1. MnHf₅Sb₃ [P6₃/mcm]: r2SCAN net magnetic moment 0.19 μB per atom
2. MnCoPtSn [P4/nmm]: r2SCAN bulk modulus 167 GPa
3. SrLaGaO4 [Cmcm]: derived from the study of a defect (r2SCAN, against HSE06's band edges), and from the study of self-trapping (r2SCAN, with the carrier's self-interaction removed) cost of replacing a hole by a proton -1.09 eV
4. Bi₄TeSe₅ [P2/m]: r2SCAN+rVV10 formation energy -0.38 eV per atom